With r2SCAN with a full core hole, we obtain for an O atom (neighbours In at 2.10 Å (which has 5 O), In at 2.12 Å (6 O), Zn at 2.13 Å (5 O), In at 2.14 Å (6 O)) in amorphous In-Ga-Zn oxide (In:Ga:Zn = 5:1:3) (defect-free, quenched sample 4, 1 eV broadening, energy scale calibrated to ZnO's measured peak) (remark: not checked against measurements; a learned potential made the glass) a peak cross-section of the O K-edge absorption (1st of 2 peaks) of 1.10 Mb and a peak cross-section of the O K-edge absorption (2nd of 2 peaks) of 0.83 Mb. Calculations on an O atom (of a hydroxyl; neighbours Zn at 1.94 Å (which has 4 O), In at 2.13 Å (6 O), In at 2.31 Å (5 O); H at 1.046 Å; 1.05 Å from the defect) at interstitial H (charge +1; as a hydroxyl; nearest metals Zn at 2.3 Å, Zn at 2.4 Å, In at 2.6 Å, In at 2.6 Å and In at 2.8 Å) in amorphous mixed oxide of indium, gallium and zinc in the atomic proportions 3:1:2 (1 eV broadening, energy scale calibrated to ZnO's measured peak) with r2SCAN with a full core hole (remark: not checked against measurements; a learned potential made the glass) yield a peak cross-section of the O K-edge absorption (1st of 2 peaks) of 0.75 Mb and a peak cross-section of the O K-edge absorption (2nd of 2 peaks) of 1.72 Mb. With LAK with a full core hole on r2SCAN geometries, we obtain for an O atom (neighbours Ga at 1.91 Å (which has 5 O), In at 2.09 Å (4 O), In at 2.13 Å (5 O); 3.06 Å from the defect) at an O vacancy (charge 0; the missing O was bonded to 2 In and 1 Ga; nearest metals In at 1.8 Å, In at 2.3 Å, Ga at 3.0 Å, Ga at 3.1 Å and Ga at 3.3 Å) in a-In-Ga-O (cation ratio In:Ga = 1:1) (1 eV broadening, energy scale calibrated to ZnO's measured peak) (remark: not checked against measurements; a learned potential made the glass) a peak cross-section of the O K-edge absorption (1st of 4 peaks) of 0.51 Mb, a peak cross-section of the O K-edge absorption (2nd of 4 peaks) of 0.93 Mb, a peak cross-section of the O K-edge absorption (3rd of 4 peaks) of 0.68 Mb and a peak cross-section of the O K-edge absorption (4th of 4 peaks) of 0.63 Mb. With r2SCAN with half a core hole, we obtain for an O atom (neighbours Zn at 2.08 Å (which has 4 O), In at 2.18 Å (6 O), In at 2.19 Å (5 O), In at 2.27 Å (5 O)) in low-density amorphous InGaZnO$_{4}$ (4.75 g/cm³) (defect-free, quenched sample 3, 1 eV broadening, energy scale calibrated to ZnO's measured peak) (remark: not checked against measurements; a learned potential made the glass) a peak cross-section of the O K-edge absorption (1st of 3 peaks) of 1.25 Mb, a peak cross-section of the O K-edge absorption (2nd of 3 peaks) of 0.86 Mb and a peak cross-section of the O K-edge absorption (3rd of 3 peaks) of 0.89 Mb. Calculations on an O atom (neighbours Ga at 1.85 Å (which has 4 O), Zn at 2.09 Å (5 O), In at 2.11 Å (6 O), Ga at 2.32 Å (5 O)) in amorphous mixed oxide of indium, gallium and zinc in the atomic proportions 4:2:3 (defect-free, quenched sample 1, 1 eV broadening, energy scale calibrated to ZnO's measured peak) with r2SCAN with a full core hole (remark: not checked against measurements; a learned potential made the glass) yield a peak cross-section of the O K-edge absorption (1st of 2 peaks) of 1.07 Mb and a peak cross-section of the O K-edge absorption (2nd of 2 peaks) of 0.72 Mb. Calculations on an O atom (neighbours Ga at 1.86 Å (which has 4 O), In at 2.13 Å (5 O), In at 2.23 Å (5 O), In at 2.31 Å (6 O); 2.62 Å from the defect) at an O vacancy (charge +2; the missing O was bonded to 1 In and 2 Ga; nearest metals Ga at 2.0 Å, In at 2.4 Å, Ga at 2.6 Å, Zn at 2.6 Å and In at 3.2 Å) in amorphous mixed oxide of indium, gallium and zinc in the atomic proportions 1:2:1 (1 eV broadening, energy scale calibrated to ZnO's measured peak) with r2SCAN with half a core hole (remark: not checked against measurements; a learned potential made the glass; includes a lasting rearrangement of the glass) yield a peak cross-section of the O K-edge absorption (1st of 2 peaks) of 0.98 Mb and a peak cross-section of the O K-edge absorption (2nd of 2 peaks) of 1.08 Mb. With LAK with a full core hole on r2SCAN geometries, we obtain for an O atom (neighbours Zn at 1.92 Å (which has 4 O), Zn at 1.97 Å (4 O), Zn at 1.98 Å (4 O), Zn at 1.99 Å (4 O)) in amorphous mixed oxide of indium, gallium and zinc in the atomic proportions 1:1:4 (defect-free, quenched sample 2, 1 eV broadening, energy scale calibrated to ZnO's measured peak) (remark: not checked against measurements; a learned potential made the glass) a peak cross-section of the O K-edge absorption (1st of 3 peaks) of 1.15 Mb, a peak cross-section of the O K-edge absorption (2nd of 3 peaks) of 0.70 Mb and a peak cross-section of the O K-edge absorption (3rd of 3 peaks) of 0.46 Mb. Calculations on an O atom (neighbours In at 2.12 Å (which has 6 O), In at 2.12 Å (5 O), In at 2.19 Å (5 O)) in a-In$_{2}$O$_{3}$ (defect-free, quenched sample 1, 1 eV broadening, energy scale calibrated to ZnO's measured peak) with r2SCAN with a full core hole (remark: not checked against measurements; a learned potential made the glass) yield a peak cross-section of the O K-edge absorption (1st of 2 peaks) of 1.10 Mb and a peak cross-section of the O K-edge absorption (2nd of 2 peaks) of 0.75 Mb.